At the HSE06 level, P_Hf in monoclinic HfO2 (spin magnetic moments of 0 and 1 μB in charge states +1 and 0, respectively, metastable in charge state 0) (remark: one charge is never the lowest (negative U); from an extrapolated curve; such values missed their lab check) shows a lattice relaxation energy in charge state 0, starting from the relaxed structure of charge state +1 of 1.09 eV and a dimensionless Huang–Rhys coupling constant S for the defect relaxing in charge state 0 from its charge +1 geometry of 35.